DFT results

| Compound | Space group | System | Theory | Result | experiment |
|---|---|---|---|---|---|
| Al2GaInAs2Sb2 | Cc, No. 9 | - | PBE | ρ_calc 4.660 g/cm3; mean nearest-neighbour distance 2.566 Å; length of lattice vector a 12.11 Å; lattice constant b 8.625 Å; c 8.624 Å; cell angle beta (conventional cell) 90.24 deg | - |
| Zr2Pb3O7 | I4/mmm, No. 139 | - | r2SCAN | ρ_calc 8.369 g/cm3; mean nearest-neighbour distance 2.197 Å; length of lattice vector a 4.156 Å; c 21.05 Å | - |
| PbAg2SbI | P3m1, No. 156 | - | rev-vdW-DF2 | ρ_calc 7.436 g/cm3; mean nearest-neighbour distance 2.874 Å; length of lattice vector a 4.623 Å; c 8.105 Å; average Sb-site bond length (7 nearest neighbors) 2.923 Å | - |
| Sc2MgSe4 spinel | - | - | PBEsol | ρ_calc 4.191 g/cm3; mean nearest-neighbour distance 2.591 Å; length of lattice vector a 11.09 Å; average Se-site bond length (4 nearest neighbors) 2.653 Å | a = 11.118 Å (spinel) |
| rock-salt ScN | Fm-3m, No. 225 | under uniaxial strain of -2.4% in the [110] direction | PBEsol | ρ_calc 4.464 g/cm3; mean nearest-neighbour distance 2.211 Å; minimum first-shell coordination distance d_min of Sc 2.211 Å; longest Sc–neighbour distance in the first coordination sphere 2.244 Å; avg. transverse strain εT 0.466 % | unstrained ScN (B1, Fm-3m): density 4.21 g/cm³ |
| BiCuPCl | P3m1, No. 156 | - | PBE+D3(BJ) | ρ_calc 5.586 g/cm3; mean nearest-neighbour distance 2.345 Å; length of lattice vector a 3.791 Å; c 8.094 Å; mean first-shell distance ⟨R⟩ for the P site 2.173 Å | - |
| Al4ZrNa | Pm, No. 6 | - | PBEsol | ρ_calc 3.241 g/cm3; mean nearest-neighbour distance 2.824 Å; length of lattice vector a 5.112 Å; lattice constant b 2.970 Å; c 7.694 Å; cell angle beta (conventional cell) 103.0 deg | - |
| TaVS5 | I4mm | - | PBEsol | ρ_calc 3.009 g/cm3; mean nearest-neighbour distance 2.210 Å; length of lattice vector a 6.250 Å; c 11.08 Å; average S-site bond length (2 nearest neighbors) 2.266 Å | - |
| SnCdO2 | Pm, No. 6 | - | PBE | ρ_calc 6.116 g/cm3; mean nearest-neighbour distance 2.155 Å; length of lattice vector a 5.175 Å; lattice constant b 3.555 Å; c 11.65 Å; cell angle beta (conventional cell) 91.55 deg | - |
| Cs3CuF5 | P4/mbm | - | r2SCAN | ρ_calc 4.592 g/cm3; mean nearest-neighbour distance 2.368 Å; length of lattice vector a 7.803 Å; c 6.619 Å; average Cu-site bond length (4 nearest neighbors) 1.876 Å | - |
| AlSnCu | Fmmm, No. 69 | - | PBEsol | ρ_calc 6.651 g/cm3; mean nearest-neighbour distance 2.675 Å; length of lattice vector a 5.213 Å; lattice constant b 8.939 Å; c 8.969 Å; average Sn-site bond length (15 nearest neighbors) 3.101 Å | - |
| Ge2PdNiSi4 | Pm, No. 6 | - | PBE | ρ_calc 5.207 g/cm3; mean nearest-neighbour distance 2.386 Å; length of lattice vector a 5.480 Å; lattice constant b 3.481 Å; c 7.067 Å; cell angle beta (conventional cell) 90.41 deg | - |
| SnSiO4 | C2/m, No. 12 | - | PBEsol | ρ_calc 5.856 g/cm3; mean nearest-neighbour distance 1.856 Å; length of lattice vector a 8.875 Å; lattice constant b 5.921 Å; c 9.102 Å; cell angle beta (conventional cell) 91.30 deg | - |
| Al3Ga2As5 | R3m, No. 160 | - | LDA | ρ_calc 4.424 g/cm3; mean nearest-neighbour distance 2.436 Å; length of lattice vector a 3.983 Å; c 48.77 Å; average Ga-site bond length (4 nearest neighbors) 2.435 Å | - |
| hawleyite (CdS) | - | biaxially strained by -0.5% in the (110) plane | PBEsol | ρ_calc 4.859 g/cm3; mean nearest-neighbour distance 2.521 Å; minimum first-shell coordination distance d_min of Cd 2.521 Å; longest Cd–neighbour distance in the first coordination sphere 2.523 Å; (110) out-of-plane strain 0.518 % | unstrained CdS (cubic, F-43m): density 4.82 g/cm³ |
| HgMg5O6 | C2/m, No. 12 | - | PBE | ρ_calc 5.438 g/cm3; mean nearest-neighbour distance 2.101 Å; length of lattice vector a 13.50 Å; lattice constant b 3.098 Å; c 6.277 Å; cell angle beta (conventional cell) 103.5 deg | - |